Computed values

With WC, we obtain for Mg4CdO5 in I4/m (on the lattice of Mg4ZnO5) a calculated electronic band gap of 2.78 eV.

With mTASK, we obtain for oxygen difluoride in I41/amd, No. 141 (at 0.5 GPa) a calculated electronic band gap of 5.02 eV.

Calculations on PbLa2SrO6 in R-3, No. 148 (using the SrLa2SnO6 cell parameters) with PBEsol0 yield a calculated electronic band gap of 5.04 eV.

With r²SCAN+SOC, we obtain for rutile VO2 in P42/mnm (+1.5% biaxial strain in the (110) plane) a calculated electronic band gap of 0.00 eV. Experimentally, unstrained VO2 (monoclinic M1, P21/c) has a band gap of 0.7 eV (approximate, insulating phase below 68 C).

With HSE06 hybrid DFT, we obtain for BaAgO4 in P-1 a calculated electronic band gap of 2.22 eV.

Calculations on Sn2HfSSe5 in P3m1, No. 156 with PBEsol+SOC yield a calculated electronic band gap of 0.49 eV.

With HSE06 hybrid DFT, we obtain for AuPdV2S4 in P-3m1, No. 164 a calculated electronic band gap of 0.00 eV.

Calculations on Gd2N in R-3m, No. 166 with PBEsol+U yield a calculated electronic band gap of 0.00 eV.